Computed values

Crystal & Symmetry & Case & Method & Remark & Result \\
\hline
Hf$_2$S (dihafnium sulfide) & No. 194 & -0.75% biaxial strain in the (0001) plane & HSE & - & volume 19 Å³ per atom \\
YZrSnC (yttrium zirconium tin carbide) & No. 187 & - & PET-OMAD-S (machine-learned potential) & - & formation energy -0.7 eV per atom \\
Ba2CaMoO6 & C2/m & - & HSE & - & computed smallest direct gap 3.640 eV \\
AuO$_4$Sb & No. 15 & - & r²SCAN & - & mean distance from the Sb site to its 4 nearest neighbours 1.973 Å \\
BaCl$_3$S$_3$Sr$_2$Tl$_3$ & No. 8 & +2% biaxial strain in the (001) plane & GGA-PBEsol & - & energy relative to the unstrained cell 3.617 meV/atom; mean in-plane stress, positive in tension 0.928 GPa \\
ordered Ba$_{0.5}$Sr$_{0.5}$SeO$_4$ & No. 148 & - & GGA-PBEsol & - & lowest optical phonon at the zone centre (negative if imaginary) 50.81 cm⁻¹; mean electronic relative permittivity 3.031; long-wavelength refractive index (mean over directions) 1.741; birefringence (extraordinary less ordinary index) -0.043 \\
Pt-Au-Cu compound Pt$_3$Au$_2$Cu & No. 164 & -1% uniaxial strain along [1-100] & r²SCAN & without LO-TO splitting & highest zone-center phonon 240 cm⁻¹ \\
Ta8AlGaGe2 & P422 & - & HISS+SOC & - & density of states within about 0.4 eV of the Fermi level 0.382 states/eV per atom \\
Ir-Pt compound IrPt & No. 141 & - & GGA-PBEsol & - & density of states within about 0.2 eV of the Fermi level 1.145 states/eV per atom; mean Fermi velocity 4.481 10⁵ m/s; Drude plasma energy (mean over directions) 7.369 eV; Drude plasma energy (in the basal plane) 8.074 eV; Drude plasma energy (along c) 5.702 eV; resistivity times mean free path, ρλ (mean over directions) 5.449 10⁻¹⁶ Ω m² \\
Cu$_2$MnSe$_4$Si & No. 121 & +0.8% biaxial strain in the (001) plane & GGA-PBEsol & - & magnetic moment 0.6 μB per atom \\
B$_3$N$_2$P & No. 63 & - & HSE & doubtful: the cells may differ in a second way, such as a distortion that only some of them made, so their differences needn't come from the stated change & computed band gap 1.5 eV \\
rock-salt PbTe & Fm-3m & - & GGA-PBEsol & - & birefringence (extraordinary less ordinary index) 0.000 \\
HgZnSSe & R3m & -1.5% biaxial strain in the (0001) plane, other dimensions held & Stillinger-Weber (force field) & - & lowest optical phonon at the zone centre (negative if imaginary) 40.17 cm⁻¹ \\
Nb-W compound Nb$_4$W & No. 87 & -0.75% biaxial strain in the (001) plane & GGA-PBEsol & - & density of states within about 0.2 eV of the Fermi level 1.100 states/eV per atom; energy relative to the unstrained cell 1.543 meV/atom; mean in-plane stress, positive in tension -2.067 GPa \\
ordered In$_{0.75}$Al$_{0.25}$As & No. 115 & - & GGA-PBEsol & - & volume 27 Å³ per atom \\
Mg-Y-Rh compound MgY$_2$Rh & No. 123 & - & r²SCAN & - & resistivity from phonons at 300 K (in the basal plane) 19.66 μΩ cm; resistivity from phonons at 300 K (along c) 36.68 μΩ cm; electron-phonon coupling constant λ 0.405; electrons' mean free path at 300 K 6.227 nm \\
Ag$_2$HgSnSe$_4$ (silver mercury tin selenide) & No. 121 & - & HSE & - & computed smallest direct gap 0.410 eV; hole mass (harmonic mean over directions) 0.144 m_e \\
AsSe$_2$Tl & No. 160 & - & MACE-MPA-0 (machine-learned potential) & - & bulk modulus 29 GPa \\
Mg$_2$YSi$_2$ (magnesium yttrium silicide) & No. 123 & +0.8% biaxial strain in the (001) plane & HSEsol & without LO-TO splitting & highest zone-center phonon 493 cm⁻¹ \\
SrCaZnN$_2$ (strontium calcium zinc nitride) & No. 107 & - & GGA-PBEsol & - & bulk modulus 79 GPa \\
ordered Cd$_{0.5}$Zn$_{0.5}$S & No. 156 & - & PBEsol on HSE06 bands + spin-orbit coupling & - & electron mobility at 300 K (mean over directions) 374.7 cm²/(V s); electron mobility at 300 K (in the basal plane) 359.4 cm²/(V s); electron mobility at 300 K (along c) 405.5 cm²/(V s); electron mobility at 300 K (in the strained plane, on average) 359.4 cm²/(V s); electron mobility at 300 K (normal to the strained plane) 405.5 cm²/(V s); hole mobility at 300 K (mean over directions) 25.47 cm²/(V s) \\
Zr-Pd-Ag compound Zr$_4$PdAg & No. 65 & - & MACE-MPA-0 (machine-learned potential) & - & formation energy -0.3 eV per atom \\
GeHfO$_8$Pb$_2$ & No. 44 & - & LAK & doubtful: it includes the strain energy of another functional's geometry & formation energy -1.9 eV per atom \\
Fe$_2$MgPSi & No. 107 & on the lattice of CdFe2SiP & vdW-DF-cx & - & density of states within about 0.2 eV of the Fermi level 0.722 states/eV per atom \\
WGe (tungsten germanide) & No. 198 & - & LDA+SOC & - & density of states within about 0.2 eV of the Fermi level 0.613 states/eV per atom \\
Co-Ni-Mn compound CoNiMn$_2$ & No. 123 & - & mBEEF & - & magnetic moment 2.3 μB per atom \\
Sc-Au-Cu compound Sc$_2$Au$_3$Cu & No. 99 & - & MACE-MPA-0 (machine-learned potential) & - & highest zone-centre vibration of the computed cell 232.9 cm⁻¹ \\
BeZnTe$_2$ (beryllium zinc telluride) & No. 115 & - & GGA-PBEsol & - & highest zone-centre vibration of the computed cell 469.8 cm⁻¹; energy of mixing from ZnTe and BeTe in the F-43m structure 18.85 meV/atom \\
HfPdCuIn & F-43m & +3% biaxial strain in the (110) plane & r2SCAN-L & - & volume 18 Å³ per atom \\
MgSnPAs & Cc & - & LAK & - & hole mass (harmonic mean over directions) 0.296 m_e \\
C$_3$MoSi$_2$ & No. 156 & - & r²SCAN & - & resistivity times mean free path, ρλ (along c) 122.6 10⁻¹⁶ Ω m² \\
Sc-Pd-Sn compound ScPdSn & No. 216 & - & GGA-PBEsol & - & formation energy -0.8 eV per atom \\